Simulation summary

bare (0001) face of ruthenium, reaction [C3H8N]* + HfCp(NMe2)3 → NMe2* + [C3H8N]Hf(C5H5)(NMe2)2* (HfCp(NMe2)3 = (cyclopentadienyl)tris(dimethylamido)hafnium) at a full inhibitor layer of trimethylamine (bound by NMe3 → C3H8N* + ½ H2; 3.2 per nm²), less one molecule per cell,, A = 1.57 nm², P = 10 Pa by transition-state theory on r2SCAN+rVV10 (remark: not checked against measurements; an unconfirmed saddle; with estimated vibrations) -> log10 of the pre-exponential factor for the reaction from the adsorbed state in s⁻¹ at 250 °C 8.4, log10 of the surface reaction rate constant relative to the adsorbed state, k in s⁻¹, T = 250 °C -8.3
bare W(110), reaction Hf(NMe2)4 → Hf(NMe2)3* + NMe2* (Hf(NMe2)4 = tetrakis(dimethylamido)hafnium) at a full inhibitor layer of 1-hexyne (bound by BuCCH → C6H9* + ½ H2; 5.4 per nm²), less one molecule per cell,, 1.48 nm² cell, gas at 10 Pa by transition-state theory on r2SCAN+rVV10 (remark: not checked against measurements; from a constrained structure, not a true saddle; with estimated vibrations) -> log10 of the pre-exponential factor for the reaction from the adsorbed state in s⁻¹ at 250 °C 8.2, log10 of the surface reaction rate constant relative to the adsorbed state, k in s⁻¹, T = 250 °C -33.3
amorphous SiO₂ with 4.1 OH/nm², reaction O-[C3H9Si]* + Hf(MeCp)2Me2 → O-Hf(MeCp)2Me* + [C3H9Si]Me (Hf(MeCp)2Me2 = dimethylbis(methylcyclopentadienyl)hafnium) at a full inhibitor layer of (dimethylamino)trimethylsilane (bound by SiMe3(NMe2) + H* → SiC3H9* + C2H7N; 2.8 per nm²), less one molecule per cell,, A = 1.45 nm², P = 10 Pa by transition-state theory on r2SCAN+rVV10 (remark: not checked against measurements; a higher saddle may lie on the way; from a constrained structure, not a true saddle; one patch of a glass that a learned potential made; the slab has a lower form; with estimated vibrations) -> log10 of the pre-exponential factor for the reaction from the adsorbed state in s⁻¹ at 250 °C 12.2, log10 of the surface reaction rate constant relative to the adsorbed state, k in s⁻¹, T = 250 °C -19.9
amorphous Al₂O₃ with 7.2 OH/nm², reaction O-H* + AlMe2(OiPr) → O-AlMe2* + iPrOH (AlMe2(OiPr) = isopropoxodimethylaluminium) at a full inhibitor layer of acetylacetone (enol) (bound by Hacac + OH* → C5H7O2* + H2O; 3.6 per nm²), A = 1.11 nm², P = 10 Pa by transition-state theory on r2SCAN+rVV10 (remark: not checked against measurements; one patch of a glass that a learned potential made; the slab has a lower form; with estimated vibrations) -> log10 of the pre-exponential factor for the reaction from the adsorbed state in s⁻¹ at 250 °C 14.8, log10 of the surface reaction rate constant relative to the adsorbed state, k in s⁻¹, T = 250 °C -7.2